When the (211) face of Mo₃PdPtN (space group P2₁3, #198) is calculated with r2SCAN meta-GGA, the E_surf is 2.66 J/m².

We ran r2SCAN meta-GGA on Ag3V4O12 (space group P1) and found that its maximum on-site magnetic moment is 0.36 Bohr magnetons, its spontaneous magnetization is 0.00 T and its lowest energy among non-FM spin configurations, referenced to FM is -1 meV per magnetic atom.

When ZnCo₃Fe₈O₁₆ (space group Cm, #8) is calculated with r²SCAN+U, the formation energy per atom is -1.62 eV per atom.

We ran r2SCAN meta-GGA on the (107) face of La₃Pd₄Sb₄ (space group Immm, #71) and found that its r²SCAN ΔE_ads(O) is -1.942 eV.

We ran PET-MAD on the (111) face of tau-Co₂₃B₆ and found that its MLIP molecular adsorption energy of N₂ (MLIP-relaxed structures) is -1.07 eV.

When Ca₂PtN₂ (space group I4/mmm, #139) is calculated with r2SCAN meta-GGA, the maximum on-site magnetic moment is 0.51 Bohr magnetons, the spontaneous magnetization is 0.00 T and the lowest energy among non-FM spin configurations, referenced to FM is -120 meV per magnetic atom.

When MnNi₄Zn₃ (space group R-3m, #166) is calculated with r2SCAN meta-GGA, the magnetic moment is 0.68 Bohr magnetons per atom.

We ran r2SCAN meta-GGA on Rb₂₄Pb₇RuF₄₈ (space group P-1, #2) and found that its rigidity modulus is 11 GPa and its elastic modulus (E) is 28 GPa.

We ran r2SCAN meta-GGA on CaHf₁₅O₃₁ (space group P1, #1) and found that its rigidity modulus is 103 GPa and its elastic modulus (E) is 266 GPa.

When the (130) face of La₃Cu₃In (space group Cmcm, #63) is calculated with r2SCAN meta-GGA, the Ead (intact CH₄, r2SCAN) is -0.22 eV.

We ran r2SCAN meta-GGA on SmLuO₃ (space group Pnma, #62) and found that its atomic volume is 13.9 Å3/atom.

When the (10-1) face of CaLa₂TiO₆ (space group P2₁/c, #14) is calculated with r2SCAN meta-GGA, the E_surf is 1.09 J/m².